Calculated properties

According to r2SCAN meta-GGA, SrCoNiP2 (space group C2) has a net magnetic moment μ of 0.24 μ_B/atom.
According to r2SCAN+rVV10, KNiAu3C6N6 (space group P312) has a net magnetic moment μ of 0.12 μ_B/atom.
At the PBE+U level, Sn2NiF6 (space group Cmce) shows a net magnetic moment μ of 0.22 μ_B/atom.
At the HISS level, GdY3Ga4O12 (space group Pm) shows a net magnetic moment μ of 0.35 μ_B/atom.